Computed values

* decomposition of adsorbed Al(CH₃)F₂ to adsorbed AlF₂ and adsorbed CH₃ on Al/Co-terminated CoAl(110): r2SCAN+rVV10//rev-vdW-DF2 (remark: the same calculation in rev-vdW-DF2 missed its lab check; no saddle, as the path falls straight to the products; the slab's lower magnetic state isn't used) energy of the proposed path's top above the adsorbed reactant 0.05 eV, energy of the proposed path's top relative to the gas-phase reactant -1.81 eV
* SiO₂ on strained Si₀.₇₅Ge₀.₂₅(001) lattice-matched in plane to Si, added As atom (bonded to 3 Si at 2.42 to 2.46 Å; 0.6 Å into the Si0.75Ge0.25 from the interface) at a Si dangling bond (backed by three Si) with As in place of the Si (charge 0; 0.6 Å into the Si0.75Ge0.25 from the interface) in a stack: PBEsol ΔSCF on HSE06 geometries (remark: atoms' shifts narrowly missed their lab check; one small model of the interface; the alloy is an ordered stand-in) difference of the As 3d binding energy from that of gaseous AsH3 (the solid's counted from the valence band maximum of Si0.75Ge0.25, and the gas's from the vacuum level) -7.69 eV